Task: estimate the rev-vdW-DF2 result for the reaction AlH(N(CH3)3)* → AlH* + N(CH3)3* on Al-terminated D023-ZrAl3(110).
Answer: TS Al···N distance (bond cleavage) 3.14 Å, abs(ν_imag) at the TS, rigid slab 56 cm⁻¹, net adsorbate charge at the transition state from Bader analysis -0.13 e and zero-point energy contribution to the forward activation barrier -0.05 eV

Q: What does RPBE on rescaled r2SCAN geometries give for NTa [Fm-3m] (remark: not checked against measurements)?
A: The area-normalized bulk ballistic conductance G_bal/A along [1-10] at 300 K is 1.62 ×10¹⁵ S/m².

Q: What does CCSD(T)//ωB97X-D3(BJ) give for the gas-phase ion-pair formation e⁻ + AsMe2Ph → AsMePh⁺ + CH3⁻ + e⁻ (remark: not checked against measurements)?
A: The thermodynamic threshold energy at 0 K is 9.85 eV.

Q: What does RPBE give for fcc Rh symmetric tilt Σ5 (210)/[001] GB with Nb solute (solute concentration at the boundary of 1 atom/0.81 nm²) (remark: the same calculation in r2SCAN missed its lab check)?
A: The minimum segregation energy over all sites, relative to a substitutional site in bulk Rh (negative if bound) is -0.09 eV.

Task: estimate the DFT (r2SCAN) result for CTa [Fm-3m] ([111] tensile deformation with full transverse and shear relaxation) (remark: not checked against measurements; approximate; only a few wavevectors were tested).
Answer: ideal strength (true stress, limited by phonon instability) 51.4 GPa and tensile engineering strain at first instability 12.2 %

Q: What does r2SCAN+rVV10 give for the band of the bend of OH bonded to Ga and In (the 4th highest in wavenumber of 5 such; one mode per cell) at the reacting site after the step O-SiH2(NEt2)* + H2O → O-SiH2(OH)* + HNEt2 (earlier: SiH2(NEt2)2 binds at O-H and loses NEt2 as HNEt2) on a-InGaZnO4 terminated by OH at an areal density of 6.9 nm⁻² (in-plane cell area of 1.2 nm²) (remark: such values missed their lab check in r2SCAN+rVV10; one small patch, and a learned potential made the glass; the product may have lower forms)?
A: The ω_harm is 817 cm⁻¹ and the harmonic frequency with H replaced by D is 638 cm⁻¹.

Task: estimate the r2SCAN+rVV10 result for WS2, 6 layers, stacked AbA BcB AbA CaC BcB CaC (site order: bottom to top, uppercase = anion).
Answer: vdW gap d_vdW between layers 1 and 2 from the bottom (atomic plane to atomic plane) 3.131 Å, vdW gap d_vdW between layers 2 and 3 from the bottom (atomic plane to atomic plane) 3.120 Å, vdW gap d_vdW between layers 3 and 4 from the bottom (atomic plane to atomic plane) 3.118 Å, vdW gap d_vdW between layers 4 and 5 from the bottom (atomic plane to atomic plane) 3.120 Å and vdW gap d_vdW between layers 5 and 6 from the bottom (atomic plane to atomic plane) 3.132 Å

Q: What does DFT (r2SCAN) give for an O atom (bonded to 1 Ga and 2 Zn; 3.19 Å from the defect) at interstitial H (charge -1; as H on metal; nearest metals In at 2.0 Å, In at 2.0 Å, Ga at 2.6 Å, Zn at 3.2 Å and In at 3.3 Å) in a-InGaZnO (In:Ga:Zn = 2:3:1) (remark: not checked against measurements; a learned potential made the glass; usually not the lowest form at this charge; without the cell's charged background, about 0.2 eV higher per unit of positive charge; with the core hole its sign may differ)?
A: The initial-state contribution to the O 1s binding energy shift from the average over O atoms in the defect-free film is -0.17 eV and the initial-state contribution to the O 1s binding energy shift, referenced to the same atom with no defect present is -0.10 eV.

Task: estimate the PBEsol on HSE06 geometries result for Cl_O-N_O in monoclinic O2Zr (charge +1, spin 1/2, on the O site with 3 Zr at a mean 2.09 Å and the O site with 3 Zr at a mean 2.09 Å, about C1 symmetry, nucleus: Cl with 3 Zr at 2.42 to 2.63 Å and 3 O at 2.65 to 2.71 Å, part of the defect, 2.8 Å from the atom with the most spin) (remark: this charge is never the stable one).
Answer: ³⁵Cl quadrupole coupling constant 9.38 MHz and N↑ − N↓ in the atom's Voronoi cell 0.002 electrons

Task: estimate the PBEsol on HSE06 geometries result for Mn_Hf in HfO4Zr [Pc] (polar orthorhombic phase, Hf and Zr in alternate (001) planes, charge 0, spin 3/2, about C1 symmetry, nucleus: O with 1 Mn at 2.05 Å, 2 Zr at 2.15 to 2.41 Å and 1 Hf at 2.29 Å, 2.05 Å from the atom with the most spin).
Answer: ¹⁷O A_iso 0.73 MHz, anisotropic ¹⁷O hyperfine coupling constant b (A∥ = a + 2b) 2.02 MHz, ¹⁷O quadrupole coupling constant -2.88 MHz and N↑ − N↓ in the atom's Voronoi cell 0.003 electrons

Q: What does ωB97M-V/C-PCM//B3LYP-D4 with no outer waters give for the reaction [Hf(OH)6]²⁻ + C2H4O3 ⇌ [Hf(C2H2O3)(OH)4]²⁻ + 2 H2O in aqueous solution (ligand, in any protonation state: glycolate) (remark: not checked against measurements, and ωB97M-V/SMD's mean absolute error on binding constants is 9.3 log units)?
A: The log K at 25 °C is 15.9.

Task: estimate the ωB97X-D3(BJ) result for the saddle point for the gas-phase RhCl3 + CH3SH → Rh(CH3S)Cl2 + HCl protonolysis reaction (triplet channel).
Answer: H-Cl distance (forming bond) 1.42 Å and Mayer bond order (MBO) of the H–Cl bond being formed 0.65